| Formula | Symmetry | System | Theory | Result |
|---|---|---|---|---|
| Mn2Cu2Cd2AlIn | P4mm | 1 + 1 superlattice | PBEsol | formation energy 0.08 eV/atom |
| InGaP₂ | Pca2₁ | superlattice, 2/2 stacking | PBE | mean distance from Ga to its 4 nearest neighbours 2.399 Å |